Computed values

formula, space group, method, lowest Γ-point phonon frequency excluding acoustic modes (imaginary reported as negative) [cm^-1]
Sr3As2, P-3m1, vdW-DF3-opt2, 88.70